First-principles data

With r2SCAN meta-GGA, we obtain for Th solute at the Σ3 (112)[1-10] STGB in fcc Ir (one solute atom per 0.72 nm²) (remark: not checked against measurements) an energy change on moving the solute from a substitutional site in bulk Ir to the free-surface site where cleavage leaves it of -4.28 eV. With r2SCAN meta-GGA, we obtain for Ru at the Ir(111)/TiN(111) coincidence interface with Ti-terminated TiN (one solute atom per 1.02 nm², matched at 16:13 surface cells, rotated by 13.9°, TiN strained by 0.8% and 0.8%) (remark: not checked against measurements; an idealized interface, with no sites tried inside the TiN; the conductor would break within itself first) a surface segregation energy, substitutional solute in bulk Ir to the Ir fracture surface, negative if bound of -0.09 eV.